First-principles data

CaFe2O4-type La$_{2}$BaO$_{4}$; r2SCAN meta-GGA; r.m.s. amplitude of vibration of oxygen parallel to the a axis at 298 K: 0.113 Å; rms displacement u$_{rms}$ of O along [010] at T = 298 K: 0.095 Å; rms vibrational amplitude of oxygen in the c direction at 298 K: 0.103 Å
dehydrated K-natrolite (Al$_{2}$K$_{2}$Si$_{3}$O$_{10}$); r2SCAN meta-GGA; r.m.s. amplitude of vibration of potassium parallel to the a axis at 298 K: 0.240 Å; rms displacement u$_{rms}$ of K along [010] at T = 298 K: 0.176 Å; rms vibrational amplitude of potassium in the c direction at 298 K: 0.186 Å; r.m.s. amplitude of vibration of aluminum parallel to the a axis at 298 K: 0.100 Å; rms displacement u$_{rms}$ of Al along [010] at T = 298 K: 0.090 Å; rms vibrational amplitude of aluminum in the c direction at 298 K: 0.087 Å
LaNiIn (space group P-62m); r2SCAN meta-GGA; rms vibrational amplitude of lanthanum in the c direction at 298 K: 0.099 Å; La RMS displacement ⊥ c at 298 K: 0.102 Å; rms vibrational amplitude of nickel in the c direction at 298 K: 0.113 Å; Ni RMS displacement ⊥ c at 298 K: 0.126 Å; rms vibrational amplitude of indium in the c direction at 298 K: 0.105 Å; In RMS displacement ⊥ c at 298 K: 0.097 Å
Zn$_{2}$MnBa$_{2}$As$_{2}$O$_{2}$ (space group No. 139); r2SCAN meta-GGA; rms vibrational amplitude of arsenic in the c direction at 298 K: 0.098 Å; As RMS displacement ⊥ c at 298 K: 0.086 Å; rms vibrational amplitude of oxygen in the c direction at 298 K: 0.117 Å; O RMS displacement ⊥ c at 298 K: 0.091 Å
YO(NO3) (space group Pcca); r²SCAN+rVV10; r.m.s. amplitude of vibration of oxygen parallel to the a axis at 298 K: 0.108 Å; rms displacement u$_{rms}$ of O along [010] at T = 298 K: 0.102 Å; rms vibrational amplitude of oxygen in the c direction at 298 K: 0.110 Å
TmCuS2 (space group Pnma); r2SCAN meta-GGA; r.m.s. amplitude of vibration of sulfur parallel to the a axis at 298 K: 0.091 Å; rms displacement u$_{rms}$ of S along [010] at T = 298 K: 0.087 Å; rms vibrational amplitude of sulfur in the c direction at 298 K: 0.091 Å
C$_{8}$H$_{4}$K$_{2}$O$_{4}$ (space group No. 14); r²SCAN+rVV10; r.m.s. amplitude of vibration of carbon parallel to the a axis at 298 K: 0.127 Å; rms displacement u$_{rms}$ of C along [010] at T = 298 K: 0.160 Å; rms vibrational amplitude of carbon in the c direction at 298 K: 0.125 Å; r.m.s. amplitude of vibration of oxygen parallel to the a axis at 298 K: 0.140 Å; rms displacement u$_{rms}$ of O along [010] at T = 298 K: 0.185 Å; rms vibrational amplitude of oxygen in the c direction at 298 K: 0.141 Å
potassium platinum oxide K$_{3}$Pt$_{2}$O$_{4}$ (space group No. 63); r2SCAN meta-GGA; r.m.s. amplitude of vibration of potassium parallel to the a axis at 298 K: 0.122 Å; rms displacement u$_{rms}$ of K along [010] at T = 298 K: 0.128 Å; rms vibrational amplitude of potassium in the c direction at 298 K: 0.132 Å; r.m.s. amplitude of vibration of platinum parallel to the a axis at 298 K: 0.085 Å; rms displacement u$_{rms}$ of Pt along [010] at T = 298 K: 0.103 Å; rms vibrational amplitude of platinum in the c direction at 298 K: 0.086 Å
Mn2CrO4 (space group C2/c); r²SCAN+U; r.m.s. amplitude of vibration of oxygen parallel to the a axis at 298 K: 0.072 Å; rms displacement u$_{rms}$ of O along [010] at T = 298 K: 0.074 Å; rms vibrational amplitude of oxygen in the c direction at 298 K: 0.074 Å
thulium copper oxide Tm$_{2}$Cu$_{2}$O$_{5}$ (space group No. 33); r2SCAN meta-GGA; r.m.s. amplitude of vibration of thulium parallel to the a axis at 298 K: 0.070 Å; rms displacement u$_{rms}$ of Tm along [010] at T = 298 K: 0.063 Å; rms vibrational amplitude of thulium in the c direction at 298 K: 0.071 Å; r.m.s. amplitude of vibration of copper parallel to the a axis at 298 K: 0.069 Å; rms displacement u$_{rms}$ of Cu along [010] at T = 298 K: 0.095 Å; rms vibrational amplitude of copper in the c direction at 298 K: 0.070 Å
LiLa2TaO6 (space group P21/c); r2SCAN meta-GGA; r.m.s. amplitude of vibration of tantalum parallel to the a axis at 298 K: 0.066 Å; rms displacement u$_{rms}$ of Ta along [010] at T = 298 K: 0.068 Å; rms vibrational amplitude of tantalum in the c direction at 298 K: 0.065 Å; r.m.s. amplitude of vibration of oxygen parallel to the a axis at 298 K: 0.090 Å; rms displacement u$_{rms}$ of O along [010] at T = 298 K: 0.092 Å; rms vibrational amplitude of oxygen in the c direction at 298 K: 0.090 Å
La2SiO4(CN2) (space group P21/c); r2SCAN meta-GGA; r.m.s. amplitude of vibration of nitrogen parallel to the a axis at 298 K: 0.091 Å; rms displacement u$_{rms}$ of N along [010] at T = 298 K: 0.092 Å; rms vibrational amplitude of nitrogen in the c direction at 298 K: 0.107 Å
BaInBO$_{3}$F$_{2}$ (space group No. 176); r2SCAN meta-GGA; rms vibrational amplitude of barium in the c direction at 298 K: 0.098 Å; Ba RMS displacement ⊥ c at 298 K: 0.106 Å; rms vibrational amplitude of indium in the c direction at 298 K: 0.086 Å; In RMS displacement ⊥ c at 298 K: 0.093 Å; rms vibrational amplitude of boron in the c direction at 298 K: 0.107 Å; B RMS displacement ⊥ c at 298 K: 0.081 Å
MgMnC$_{2}$O$_{6}$ (space group No. 148); r²SCAN+U; rms vibrational amplitude of magnesium in the c direction at 298 K: 0.081 Å; Mg RMS displacement ⊥ c at 298 K: 0.075 Å; rms vibrational amplitude of manganese in the c direction at 298 K: 0.083 Å; Mn RMS displacement ⊥ c at 298 K: 0.079 Å; rms vibrational amplitude of carbon in the c direction at 298 K: 0.078 Å; C RMS displacement ⊥ c at 298 K: 0.070 Å
yttrium scandium nitride YSc$_{5}$N$_{6}$ (space group No. 12); r2SCAN meta-GGA; r.m.s. amplitude of vibration of nitrogen parallel to the a axis at 298 K: 0.064 Å; rms displacement u$_{rms}$ of N along [010] at T = 298 K: 0.064 Å; rms vibrational amplitude of nitrogen in the c direction at 298 K: 0.064 Å
Ho2CuB4O10 (space group P21/c); r2SCAN meta-GGA; r.m.s. amplitude of vibration of boron parallel to the a axis at 298 K: 0.059 Å; rms displacement u$_{rms}$ of B along [010] at T = 298 K: 0.062 Å; rms vibrational amplitude of boron in the c direction at 298 K: 0.058 Å; r.m.s. amplitude of vibration of oxygen parallel to the a axis at 298 K: 0.063 Å; rms displacement u$_{rms}$ of O along [010] at T = 298 K: 0.069 Å; rms vibrational amplitude of oxygen in the c direction at 298 K: 0.063 Å
yttrium silver bismuth sulfide Y$_{4}$AgBiS$_{8}$ (space group No. 160); r²SCAN+rVV10; rms vibrational amplitude of silver in the c direction at 298 K: 0.133 Å; Ag RMS displacement ⊥ c at 298 K: 0.156 Å; rms vibrational amplitude of yttrium in the c direction at 298 K: 0.110 Å; Y RMS displacement ⊥ c at 298 K: 0.104 Å; rms vibrational amplitude of bismuth in the c direction at 298 K: 0.096 Å; Bi RMS displacement ⊥ c at 298 K: 0.116 Å
calcium magnesium tungsten oxide Ca$_{2}$MgWO$_{6}$ (space group No. 14); r2SCAN meta-GGA; r.m.s. amplitude of vibration of calcium parallel to the a axis at 298 K: 0.083 Å; rms displacement u$_{rms}$ of Ca along [010] at T = 298 K: 0.081 Å; rms vibrational amplitude of calcium in the c direction at 298 K: 0.085 Å; r.m.s. amplitude of vibration of magnesium parallel to the a axis at 298 K: 0.070 Å; rms displacement u$_{rms}$ of Mg along [010] at T = 298 K: 0.069 Å; rms vibrational amplitude of magnesium in the c direction at 298 K: 0.067 Å
lanthanum manganese gallium selenide La$_{3}$MnGaSe$_{7}$ (space group No. 173); r²SCAN+rVV10; rms vibrational amplitude of lanthanum in the c direction at 298 K: 0.108 Å; La RMS displacement ⊥ c at 298 K: 0.095 Å; rms vibrational amplitude of manganese in the c direction at 298 K: 0.107 Å; Mn RMS displacement ⊥ c at 298 K: 0.109 Å; rms vibrational amplitude of gallium in the c direction at 298 K: 0.088 Å; Ga RMS displacement ⊥ c at 298 K: 0.105 Å
kyanite (Al$_{2}$SiO$_{5}$) (space group No. 2); r2SCAN meta-GGA; r.m.s. amplitude of vibration of aluminum parallel to the a axis at 298 K: 0.056 Å; rms displacement u$_{rms}$ of Al along [010] at T = 298 K: 0.058 Å; rms vibrational amplitude of aluminum in the c direction at 298 K: 0.056 Å; r.m.s. amplitude of vibration of silicon parallel to the a axis at 298 K: 0.050 Å; rms displacement u$_{rms}$ of Si along [010] at T = 298 K: 0.051 Å; rms vibrational amplitude of silicon in the c direction at 298 K: 0.048 Å
BaP2O6 (space group P21/c); r2SCAN meta-GGA; r.m.s. amplitude of vibration of barium parallel to the a axis at 298 K: 0.110 Å; rms displacement u$_{rms}$ of Ba along [010] at T = 298 K: 0.086 Å; rms vibrational amplitude of barium in the c direction at 298 K: 0.105 Å; r.m.s. amplitude of vibration of phosphorus parallel to the a axis at 298 K: 0.095 Å; rms displacement u$_{rms}$ of P along [010] at T = 298 K: 0.081 Å; rms vibrational amplitude of phosphorus in the c direction at 298 K: 0.091 Å
MgZn2CrN4 (space group Pmn21); r2SCAN meta-GGA; r.m.s. amplitude of vibration of chromium parallel to the a axis at 298 K: 0.056 Å; rms displacement u$_{rms}$ of Cr along [010] at T = 298 K: 0.057 Å; rms vibrational amplitude of chromium in the c direction at 298 K: 0.058 Å; r.m.s. amplitude of vibration of nitrogen parallel to the a axis at 298 K: 0.074 Å; rms displacement u$_{rms}$ of N along [010] at T = 298 K: 0.074 Å; rms vibrational amplitude of nitrogen in the c direction at 298 K: 0.075 Å
lithium zirconium fluoride Li$_{2}$ZrF$_{6}$ (space group No. 162); r2SCAN meta-GGA; rms vibrational amplitude of lithium in the c direction at 298 K: 0.127 Å; Li RMS displacement ⊥ c at 298 K: 0.116 Å; rms vibrational amplitude of zirconium in the c direction at 298 K: 0.069 Å; Zr RMS displacement ⊥ c at 298 K: 0.080 Å; rms vibrational amplitude of fluorine in the c direction at 298 K: 0.105 Å; F RMS displacement ⊥ c at 298 K: 0.104 Å
Pd$_{2}$GeO$_{6}$ (space group No. 12); r²SCAN+rVV10; r.m.s. amplitude of vibration of palladium parallel to the a axis at 298 K: 0.073 Å; rms displacement u$_{rms}$ of Pd along [010] at T = 298 K: 0.049 Å; rms vibrational amplitude of palladium in the c direction at 298 K: 0.078 Å; r.m.s. amplitude of vibration of germanium parallel to the a axis at 298 K: 0.078 Å; rms displacement u$_{rms}$ of Ge along [010] at T = 298 K: 0.054 Å; rms vibrational amplitude of germanium in the c direction at 298 K: 0.088 Å